Formula & Symmetry & Case & Method & Remark & E$_{form}$ [eV/atom] & experimental value \\
\hline
zinc-blende GaAs & F-43m & - & PBE+D3(BJ) & doubtful: it includes the strain energy of another functional's geometry & -0.30 & formation enthalpy = -71 kJ/mol (298 K) \\
1T-HfS$_2$ & P-3m1 & 2D sheet, 1L & PET-OMAD-S+D3(BJ) (machine-learned potential) & - & -1.57 & - \\
In$_2$Ga$_2$AlAs$_5$ & Imm2 & - & PBEsol & - & -0.27 & - \\
Ga$_4$As$_3$P & P-43m & - & LAK & - & -0.50 & - \\